{"compound": "dissociation of adsorbed CH3CH2I into CH2CH2I* and H* on Rh(111) bearing 1.3 hexafluoroacetylacetonate per nm²", "system": "1.57 nm² cell, hfac: hexafluoroacetylacetonate", "method": "r²SCAN+rVV10//rev-vdW-DF2", "remark": "not checked against measurements; an adsorbed state may be short-lived; the slab's lower magnetic state isn't used", "reaction energy at infinite separation of the adsorbed species [eV]": 0.09}
{"compound": "the reaction SiF* + H* → HF* + Si* on Co/Si-terminated CoSi2(110)", "method": "RPBE//rev-vdW-DF2", "remark": "not checked against measurements", "reaction energy at infinite separation of the adsorbed species [eV]": 1.68}